First-principles data

Compound & Space group & Theory & Remark & net spin moment [Bohr magnetons per atom] \\
\hline
Sr3Ca6Sn2GeS12 & P3m1 & r2SCAN+rVV10 & - & 0.00 \\
Be1 Li1 & Fd-3m & DFT-r2SCAN & - & 0.00 \\
In4Sn(PF6)4Cl2 & C2 & r2SCAN+rVV10 & - & 0.00 \\
Al8 Fe3 Mg9 O48 Si12 & C2 & r2SCAN+U & the magnetic order is undecided & 0.05 \\
Ge15 S8 Se28 Si3 & Pmm2 & HSEsol & - & 0.00 \\
AlAs7 & P213 & r2SCAN+rVV10 & - & 0.00 \\
Al6 B8 Be2 O27 Sr4 & R32 & PBE0 & - & 0.00 \\
Bi3InTa4O16 & P1 & DFT-HSE06 & - & 0.00 \\
Cu1 In7 Na6 Se14 & R3 & DFT-r2SCAN & - & 0.00 \\
Mn1 Pd1 Te1 & Pnma & DFT-r2SCAN & - & 0.00 \\
Bi1 La2 Te1 & R-3m & r2SCAN+rVV10 & - & 0.00 \\
As1 Ga1 O2 Si1 Y2 Zn1 & R3m & r2SCAN+rVV10 & - & 0.00 \\
CsRbIr2Ta2O12 & Imm2 & DFT-r2SCAN & - & 0.00 \\
Ag3PSe4 & I-42m & DFT-HSE06 & - & 0.00 \\
Cu3Mn3S8 & R-3m & DFT-r2SCAN & - & 0.58 \\
K1 S2 U1 & R-3m & DFT-r2SCAN & the magnetic order is undecided & 0.75 \\
B1 Dy2 Lu1 Pb1 & P4/mmm & DFT-r2SCAN & 4f moments left out & 0.00 \\
In1 Mo1 O6 Sc1 & Pbcn & r2SCANh & - & 0.00 \\
Co2 Rb1 Sb2 & I4/mmm & DFT-r2SCAN & - & 0.00 \\
KNbS2 & P21/m & r2SCAN+rVV10 & the magnetic order is undecided & 0.00 \\
Mg3Sb2 & P2/m & DFT-r2SCAN & - & 0.00 \\
Ta2Zn3Al14Ge & P21/m & DFT-r2SCAN & - & 0.00 \\
As1 Hf3 Se2 & P-62m & r2SCAN+rVV10 & - & 0.00 \\
O9 Sc2 Si3 & P-1 & DFT-r2SCAN & - & 0.00 \\
Tl2MgSnSe4 & I-42m & r2SCAN+rVV10 & - & 0.00 \\
LiInAlGeSb & R3m & r2SCAN+rVV10 & - & 0.00 \\
Bi3 Sb4 & R-3m & r2SCAN+D4 & - & 0.00 \\
Mg4HfW2O12 & R-3 & DFT-r2SCAN & - & 0.00 \\
F3 Nb2 O3 & I2_13 & r2SCAN+rVV10 & - & 0.12 \\
TlCuCd2Sb2Se4S2 & I-42m & DFT-r2SCAN & - & 0.00 \\
CsNbO3 & P-421c & DFT-r2SCAN & - & 0.00 \\
InGaSe3 & P61 & r2SCAN+rVV10 & - & 0.00 \\